Calculated properties

MnO2 (Pnnm) by DFT-PBEsol => lattice constant a 4.336 Å, lattice constant b 4.412 Å, lattice constant c 2.832 Å, density 5.329 g/cm³, mean distance to the nearest neighbour 1.867 Å, shortest distance from O to its first shell of neighbours 1.867 Å; vs experimental value: MnO2 (phase not stated): density 5026 kg/m³ (298 K)